Simulation summary

compound  symmetry  theory  result
tetragonal Hf$_2$Pd$_2$Ag$_2$InAl  P-4m2  DFT-r2SCAN  imaginary part of the dielectric constant due to interband transitions at 3 eV 11; imaginary part of the dielectric constant due to interband transitions at 5 eV 10
trigonal Hf$_6$C$_2$N$_3$  P-31m  DFT-r2SCAN  shortest Hf–C bond length 2.25 angstrom; shortest Hf–N bond length 2.29 angstrom
monoclinic Ca$_8$Rh$_2$Zn  Cm  DFT-r2SCAN  atomic volume 30.3 Å³/atom
triclinic Pd$_2$Pt$_5$B$_2$  P-1  DFT-r2SCAN  formation energy from the elements -0.21 eV/atom
Ba3SrIr2O9  C2/c  DFT-r2SCAN  average Bader charge of Ba 1.62 e; average Bader charge of Sr 1.57 e; average Bader charge of Ir 1.93 e; average Bader charge of O -1.14 e
rhombohedral SnTe$_2$  R-3m  r2SCAN+rVV10  imaginary part of the dielectric constant due to interband transitions at 3 eV 11; imaginary part of the dielectric constant due to interband transitions at 5 eV 7.5
tetragonal Ni$_2$O(SO$_4$)  I4$_1$/amd  r2SCAN+U  average Bader charge of Ni 1.38 e; average Bader charge of S 4.12 e; average Bader charge of O -1.38 e
orthorhombic LiLaPu$_2$N$_4$  Cmcm  DFT-r2SCAN  largest spin magnetic moment in an atom-centered sphere 3.62 μB; average spin splitting in the highest 1 eV of occupied states 0.005 eV; average spin splitting in the lowest 1 eV of unoccupied states 0.008 eV; total energy of the lowest non-AM ordering minus that of the lowest AM ordering 2.7 meV per magnetic atom
trigonal RbGaPaCl$_6$  P-31c  r2SCAN+rVV10  ΔE$_{hull}$ 93 meV atom⁻¹; E$_{coh}$ 4.01 eV/atom; density 3.40 g cm⁻³; energy of formation including the spin-orbit interaction -1.945 eV/atom
monoclinic MgMn$_2$WO$_6$  P2$_1$/c  r2SCAN+U  hydrostatic pressure coefficient of the energy gap -13.0 meV/GPa; theoretical band gap volume deformation potential 2.07 eV; theoretical volume deformation potential of the minimum direct band gap 2.40 eV; relative change in magnetic moment per unit volumetric strain, (dM/M)/(dV/V) 0.09; bulk modulus 159 GPa
triclinic MnGa$_2$Te$_3$S  P1  r2SCAN+rVV10  elastic stiffness constant C$_{44}$ 28.4 GPa; elastic stiffness constant C$_{55}$ 28.7 GPa; elastic stiffness constant C$_{66}$ 24.5 GPa; elastic stiffness constant C$_{14}$ 1.8 GPa; elastic stiffness constant C$_{15}$ -5.9 GPa; elastic stiffness constant C$_{16}$ 5.7 GPa
Y2Rh5GeB2  P4/mbm  DFT-r2SCAN  imaginary part of the dielectric constant due to interband transitions at 3 eV 14; imaginary part of the dielectric constant due to interband transitions at 5 eV 11